According to GGA-PBEsol, Ta6CN2 (space group P312) has a shear modulus G of 162 GPa and an E of 412 GPa.
At the r²SCAN level, Sc4Co7Sb4 (space group P-43m, no. 215) shows a shear modulus G of 73 GPa and an E of 186 GPa.
At the r²SCAN level, Li2TiN2 (space group P42/nmc, no. 137) shows a shear modulus G of 65 GPa and an E of 163 GPa.
According to r²SCAN, VReSi4 (space group P21/m, no. 11) has a shear modulus G of 159 GPa and an E of 378 GPa.
According to r2SCAN+rVV10, CsTlI4 (space group P21/c, no. 14) has a shear modulus G of 4 GPa and an E of 11 GPa.
At the r²SCAN level, Sc2Se (space group P4/nmm) shows a shear modulus G of 55 GPa and an E of 134 GPa.
According to r2SCAN+rVV10, Li4MgIn2SiTe4Se4 (space group P-42m, no. 111) has a shear modulus G of 14 GPa and an E of 37 GPa.
At the r²SCAN level, SrLa3Al4O12 (space group P4/mmm) shows a shear modulus G of 114 GPa and an E of 287 GPa.
According to r2SCAN+rVV10, TbCuS2 (space group P21/c, no. 14) has a shear modulus G of 48 GPa and an E of 122 GPa.
According to r²SCAN, SrCu2O4 (space group I41/a, no. 88) has a shear modulus G of 47 GPa and an E of 126 GPa.
At the r2SCAN+rVV10 level, Cs2(N3)I (space group P4/mbm, no. 127) shows a shear modulus G of 9 GPa and an E of 24 GPa.
According to r2SCAN+D4, Li4Th2Bi2Te3 (space group R-3m) has a shear modulus G of 15 GPa and an E of 38 GPa.
At the r2SCAN+U level, Mg2TiO4 (space group P4122) shows a shear modulus G of 79 GPa and an E of 204 GPa.
According to r2SCAN+rVV10, Al7P5Se3 (space group P3m1) has a shear modulus G of 40 GPa and an E of 101 GPa.
At the r²SCAN level, Na2Ru2O7 (space group Ima2, no. 46) shows a shear modulus G of 70 GPa and an E of 178 GPa.
At the r2SCAN+rVV10 level, SrLaTe2 (space group P4/mmm, no. 123) shows a shear modulus G of 27 GPa and an E of 68 GPa.